Calculated properties

* SrCaZr2O6 (space group P4/mmm): LAK theoretical band gap 4.14 eV
* InGaPSb (space group Pmm2): PBE+D3(BJ) θ_D from elastic constants 263.6 K
* Ag2ClBr (space group Imma): PET-MAD-S 1.6 (machine-learned potential) enthalpy of formation -0.58 eV per atom
* Ti2SiGe (space group Pmmm), +0.5% biaxial strain in the (001) plane: rev-vdW-DF2 near-Fermi-level density of states (DOS, window half-width ≈ 0.2 eV) 0.598 states/eV per atom, E_strain 0.456 meV/atom, mean in-plane stress σ_∥ (positive = tensile) 0.853 GPa
* ScSb3Se2Te4, sheet: hybrid DFT (HSE06) (remark: doubtful) electron affinity 3.92 eV
* Nb5TaN6 (space group P-6, hexagonal): MACE-MPA-0 (machine-learned potential) incompressibility 329 GPa
* AlSc4Y2N7 (space group R3m, rhombohedral): PET-OMat-S (machine-learned potential) atomic volume 12.0 A^3/atom
* beta-gallium(II) sulfide: MACE-MPA-0 (machine-learned potential) (remark: doubtful: it includes the strain energy of another functional's geometry) enthalpy of formation -0.65 eV per atom; vs experimental value: formation enthalpy = -209.2 kJ/mol (298 K)
* MoWGeSi3 (space group Amm2, orthorhombic), +3% [100] uniaxial strain, lateral dimensions fixed: DFT-PBE theoretical band gap 0.00 eV
* titanium nitride: DFT (r2SCAN) near-Fermi-level density of states (DOS, window half-width ≈ 0.2 eV) 0.401 states/eV per atom, mean carrier speed at the Fermi energy 7.380 10⁵ m/s
* WSSe (space group P-6m2, hexagonal), biaxial ε_∥ = -3%, (0001) plane: SCAN orientationally averaged effective hole mass (harmonic average) 0.631 m_e
* Ti2Ga2SnGe (space group P4mm), -1.2% biaxial strain in the (001) plane: DFT-PBE near-Fermi-level density of states (DOS, window half-width ≈ 0.2 eV) 0.591 states/eV per atom